First-principles data

crystal; system; theory; remark; result
freestanding (-111)-oriented monoclinic HfO2 (P21/c) thin film with a thickness of 5 cation layers; uncapped, biaxial strain: -3%; r²SCAN on r²SCAN+rVV10 geometries; not checked against measurements; "surface energy (mean of both faces, relative to the equally strained crystal) 1.12 J/m²; energy relative to the bulk monoclinic (P21/c) phase without strain 397.9 meV per cation; energy of the equally strained crystal that it was cut from relative to the bulk monoclinic (P21/c) phase without strain 111.4 meV per cation; magnitude of the difference between its faces' vacuum levels 0.00 eV"
free-standing (100) film of 5 cation layers cut from body-centred tetragonal (P42/mnm) GaN; indexed with a = 5.5 Å, b = 5.5 Å, c = 3.2 Å, no adsorbates; PBEsol on r²SCAN+rVV10 geometries; not checked against measurements; "surface energy (mean of both faces) 1.21 J/m²; energy relative to the bulk wurtzite (P63mc) phase 377.5 meV per cation; energy of the crystal that it was cut from relative to the bulk wurtzite (P63mc) phase 114.1 meV per cation; magnitude of the difference between its faces' vacuum levels 0.00 eV"
freestanding (11-20)-oriented film of wurtzite AlN (P63mc, 10 cation layers thick); unpassivated; r²SCAN on r²SCAN+rVV10 geometries; not checked against measurements; "surface energy (mean of both faces) 2.54 J/m²; energy relative to the bulk wurtzite (P63mc) phase 423.7 meV per cation; magnitude of the difference between its faces' vacuum levels 0.00 eV"
Pca2_1 Hf0.5Zr0.5O2 (110) slab in vacuum (8 cation layers); polar axis c, Hf and Zr in alternate planes, in-plane lattice relaxed, with areas as cut, bare; r²SCAN+rVV10; not checked against measurements; "surface energy (mean of both faces) 1.95 J/m²; energy relative to the bulk monoclinic (P21/c) phase 597.9 meV per cation; energy of the crystal that it was cut from relative to the bulk monoclinic (P21/c) phase 39.3 meV per cation; magnitude of the difference between its faces' vacuum levels 0.00 eV"